## Sc<sub>5</sub>O<sub>7</sub> (311) surface (No. 12)
r2SCAN meta-GGA results
work function φ: 1.4 eV

## CaPtCu (Imma), (211) surface
DFT (PBEsol) results
work function φ: 3.4 eV

## YTe3 (Cmcm), (010) surface
r²SCAN+rVV10 results
work function φ: 5.0 eV

## D019 Ir<sub>3</sub>W (0001) surface (No. 194)
r²SCAN+rVV10 results
work function φ: 5.5 eV

## Hf<sub>5</sub>O<sub>2</sub>N<sub>5</sub> (31-3) surface (No. 12)
r2SCAN meta-GGA results
work function φ: 2.7 eV

## Al<sub>4</sub>Rh<sub>2</sub>Sc<sub>5</sub> (170) surface (No. 55)
r2SCAN meta-GGA results
work function φ: 3.9 eV

## Ga<sub>2</sub>Co<sub>2</sub>Ge (01-12) surface (No. 164), without spin polarization
r²SCAN+rVV10 results
work function φ: 4.8 eV

## Co<sub>3</sub>Ta<sub>2</sub>Si (11-20) surface (No. 194)
r2SCAN meta-GGA results
work function φ: 4.4 eV